Formula; Space group; System; Theory; Remark; Result
diamond cubic Si; Fd-3m; Cu on Si's site, charge +1, spin 1, about C3v symmetry, nucleus: Si with 3 Si at 2.35 to 2.36 Å and 1 Cu at 2.42 Å, 2.42 Å from the atom with the most spin; DD-PBE0 on HSE06 geometries; the ground state is unsure; Voronoi spin population of the atom 0.050 electrons
anatase titanium(IV) oxide; I41/amd, No. 141; point defect Cu_{Ti}, charge +1, spin 2, about Cs symmetry, nucleus: Cu with 6 O at 1.94 to 2.04 Å, part of the defect and with the most spin; DD-PBE0 on HSE06 geometries; a lower, rearranged state exists; Voronoi spin population of the atom 1.039 electrons
beta-trisilicon tetranitride; -; point defect Pt_{i}, charge +1, spin 1/2, about Ci symmetry, nucleus: Si with 4 N at 1.71 to 1.77 Å, 2.82 Å from the atom with the most spin, mean of 2 alike; HSE06 hybrid DFT; -; "Voronoi spin population of the atom -0.002 electrons; atomic p spin population ρ_p (PAW sphere) -0.001 electrons"
rutile SnO2; P42/mnm; Mg on Sn's site, charge +1, spin 3/2, about Cs symmetry, nucleus: Sn with 6 O at 2.02 to 2.08 Å, 4.26 Å from the atom with the most spin, mean of 2 alike; r²SCAN on HSE06 geometries; "a lower, rearranged state exists; the ground state is unsure"; Voronoi spin population of the atom -0.001 electrons
4H-carborundum; -; B_{C}-C_{i} associate, 4H polytype, charge 0, spin 1/2, on the quasi-cubic site of C, about Cs symmetry, nucleus: Si with 4 C at 1.91 to 1.94 Å, 2.49 Å from the atom with the most spin; PBEsol on HSE06 geometries; this charge is never the stable one; Voronoi spin population of the atom 0.036 electrons
InP (indium monophosphide); -; point defect P_{i}, charge 0, spin 1/2, about Cs symmetry, nucleus: P with 4 In at 2.55 to 2.58 Å, 3.4 Å from the atom with the most spin, mean of 2 alike; r²SCAN on HSE06 geometries; -; Voronoi spin population of the atom 0.022 electrons
monoclinic HfZrO4 (hafnium zirconate); Pc, No. 7; point defect Ge_{Hf}, polar orthorhombic phase, Hf and Zr in alternate (001) planes, charge +1, spin 1/2, about C1 symmetry, nucleus: Hf with 7 O at 2.09 to 2.25 Å, 3.7 Å from the atom with the most spin; HSE06 hybrid DFT; -; "Voronoi spin population of the atom -0.002 electrons; d-orbital spin population in the atom's PAW sphere -0.002 electrons"
sinoite (disilicon dinitride oxide); -; point defect Ti_{Si}, charge -1, spin 1/2, about C1 symmetry, nucleus: Ti with 1 O at 1.84 Å and 3 N at 1.95 to 1.97 Å, part of the defect and with the most spin; r²SCAN on HSE06 geometries; -; Voronoi spin population of the atom 0.857 electrons
zinc-blende SiGe; -; point defect C_{i}, an ordered alloy, charge -1, spin 1/2, about Cs symmetry, nucleus: Ge with 4 Si at 2.42 to 2.51 Å, 3.45 Å from the atom with the most spin; PBEsol on HSE06 geometries; -; Voronoi spin population of the atom 0.032 electrons
BN; F-43m; C on N's site, charge 0, spin 1/2, about C3v symmetry, nucleus: C with 4 B at 1.56 to 1.74 Å, part of the defect and with the most spin; r²SCAN on HSE06 geometries; -; Voronoi spin population of the atom 0.338 electrons
low quartz (silicon(IV) oxide); -; point defect Au_{i}, charge +2, spin 1/2, about C2 symmetry, nucleus: Si with 4 O at 1.57 to 1.70 Å, 2.91 Å from the atom with the most spin, mean of 2 alike; PBEsol on HSE06 geometries; -; Voronoi spin population of the atom 0.000 electrons
GaAs (gallium monoarsenide); -; point defect V_{As}, charge +2, spin 1/2, about C3v symmetry, nucleus: As with 4 Ga at 2.45 to 2.46 Å, 6.02 Å from the atom with the most spin, mean of 3 alike; HSE06 hybrid DFT; this charge is never the stable one; "Voronoi spin population of the atom 0.007 electrons; atomic p spin population ρ_p (PAW sphere) 0.004 electrons"
monoclinic HfO2; P21/c; interstitial F next to interstitial H, charge +1, spin 1/2, about C1 symmetry, nucleus: F with 2 O at 2.12 to 2.29 Å and 3 Hf at 2.22 to 2.48 Å, part of the defect, 2.12 Å from the atom with the most spin; PBEsol on HSE06 geometries; -; Voronoi spin population of the atom 0.091 electrons
monoclinic zirconium oxide; -; C_{O}-V_{O} associate, charge -1, spin 1/2, on the O site with 4 Zr at a mean 2.21 Å and the O site with 3 Zr at a mean 2.09 Å, about C1 symmetry, nucleus: Zr with 6 O at 2.10 to 2.30 Å and 1 C at 2.19 Å, 6.19 Å from the atom with the most spin; PBEsol on HSE06 geometries; -; Voronoi spin population of the atom 0.015 electrons
HfSiO4; I41/amd; vacancy of O next to interstitial H, charge 0, spin 1/2, about Cs symmetry, nucleus: Si with 4 O at 1.62 Å, 7.27 Å from the atom with the most spin; PBEsol on HSE06 geometries; this charge is never the stable one; Voronoi spin population of the atom 0.004 electrons
monoclinic InGaZnO4 (indium gallium zinc oxide); P2/m, No. 10; point defect Mn_{Ga}, Ga and Zn ordered in rows, charge +2, spin 1, about Cs symmetry, nucleus: Mn with 5 O at 1.67 to 2.09 Å, part of the defect and with the most spin; DD-PBE0 on HSE06 geometries; -; Voronoi spin population of the atom 2.037 electrons
α-Al2O3; R-3c; interstitial Fe, charge +1, spin 3/2, about Ci symmetry, nucleus: Al with 6 O at 1.84 to 1.97 Å, 3.68 Å from the atom with the most spin, mean of 2 alike; HSE06 hybrid DFT; -; "Voronoi spin population of the atom 0.002 electrons; atomic p spin population ρ_p (PAW sphere) 0.001 electrons"
Ge (germanium); -; point defect Ge_{i}, at the measured lattice, charge +1, spin 1/2, about Cs symmetry, nucleus: Ge with 4 Ge at 2.44 to 2.45 Å, 5.68 Å from the atom with the most spin, mean of 2 alike; r²SCAN on HSE06 geometries; this charge is never the stable one; Voronoi spin population of the atom 0.024 electrons